With DFT (PBE), we obtain for AlScGaN₃(110) surface (I4mm) (film thickness 4.3 Å) a conduction band minimum below the vacuum level of 2.80 eV.

With DFT (r2SCAN), we obtain for TaMoN₂ (P3̄m1) a heat of formation of -0.80 eV/atom.

With HSE06@PBE, we obtain for a two-dimensional crystal of MoSSe (Cm) (layer count 1) a theoretical smallest valence-to-conduction band gap at the same k-point of 2.010 eV.

Calculations on the (010) surface of LiSrSb (Pnma) (9.5 Å film) with PET-OMAD-S (machine-learned potential) yield a surface energy σ of 0.68 J/m^2.

With DFT (PBEsol), we obtain for PtNiGeSi(010) surface (P2₁/m) (film thickness 7.0 Å) a DOS near E_F (about ±0.2 eV) of 0.446 states/eV per atom.

With DFT (LDA), we obtain for the Zr_{Sc} defect (site 1 of 3) in ordered Sc₀.₇₅In₀.₂₅N (C2/m) (8.33% Zr doping) a theoretical largest energy gap near the Fermi level of 0.535 eV and a theoretical ε(lowest unoccupied) − ε(highest occupied) of 0.000 eV.

With PBE+D3(BJ), we obtain for a two-dimensional crystal of ordered GaTe₀.₅Se₀.₅ (P3m1) (layer count 1) an electron effective mass m* of 0.16 m_e.

Calculations on a two-dimensional crystal of GeSb₂Se₄ (R3m) (layer count 1) with hybrid DFT (HSE06) yield a theoretical smallest valence-to-conduction band gap at the same k-point of 0.622 eV.